Crystal; Symmetry; Case; Functional; Remark; Top optical phonon [cm⁻¹]
scandium indium aluminum nitride (Sc2InAlN4); Cmmm; -; PBE; without LO-TO splitting; 640
ZrV2Nb2N5; Imm2; -; MACE-MPA-0 (machine-learned potential); without LO-TO splitting; 529
Li-Ag-Al compound LiAg2Al; P4/mmm; -; MACE-MPA-0 (machine-learned potential); without LO-TO splitting; 331
potassium tantalum niobium oxide (K2TaNbO6); Pm; -; PBEsol; without LO-TO splitting; 828
hafnium zirconium tin oxide (HfZrSnO6); P3m1; -; MACE-MPA-0 (machine-learned potential); without LO-TO splitting; 600
rock-salt yttrium antimonide; -; -; PBEsol; without LO-TO splitting; 170
tin ditelluride; Fd-3m; -; PBE; without LO-TO splitting; 148
B20 ruthenium monosilicide; -; -; AM05; without LO-TO splitting; 452
Al2AsBi; P3m1; -; PBE+D3(BJ); without LO-TO splitting; 354
L10 NiFe; P4/mmm; +2% biaxial strain in the (001) plane, other dimensions held; PBEsol; without LO-TO splitting; 281
indium aluminum nitride (InAl2N3); P3m1; biaxially strained by -3% in the (0001) plane; PBEsol; without LO-TO splitting; 811
MoSi2-type AlAu2; -; -; PBEsol; without LO-TO splitting; 199
Au2ClBr; P4/mmm; -; PET-OMAD-S (machine-learned potential); without LO-TO splitting; 201
cobalt nickel silicide (Co3Ni2Si10); I4/mmm; -; PET-OMat-S (machine-learned potential); without LO-TO splitting; 386
tantalum diselenide; -; free-standing 2D crystal; optB88-vdW; without LO-TO splitting; 251
α-molybdenum diboride; P6/mmm; biaxially strained by -3% in the (0001) plane; PBEsol; without LO-TO splitting; 974
Sb2Se2Te; R-3m; -1% uniaxial strain along [1-100]; PBE+D3(BJ); without LO-TO splitting; 194
ScTe; Fm-3m; on the lattice of ScSe; LDA; without LO-TO splitting; 326
Ag-Sn compound AgSn2; Fm-3m; -; revPBE; without LO-TO splitting; 117
indium aluminum nitride (InAlN2); P3m1; under an applied pressure of 4.5 GPa; PBE; without LO-TO splitting; 719
B2 ZnY; Pm-3m; -; PBEsol; without LO-TO splitting; 145
Ta-Ti-Co compound TaTi2Co6; C222; -; MACE-MPA-0 (machine-learned potential); without LO-TO splitting; 242
In2TeSe; R3m; -; PBE+D3(BJ); without LO-TO splitting; 209
Li-Pd-Ga compound LiPdGa2; Fm-3m; biaxially strained by +0.8% in the (001) plane; r²SCAN; without LO-TO splitting; 355